Crystal & Space group & Case & Functional & Surface energy γ [J/m2] \\
\hline
(10-10)-oriented trigonal Cs2PbCl6 surface & #164 & 12.6 Å thick & hybrid DFT (HSE06) & 0.09 \\
(010)-oriented monoclinic Sc2NO surface & #15 & 12.5 Å thick & SevenNet-l3i5 (machine-learned potential) & 1.55 \\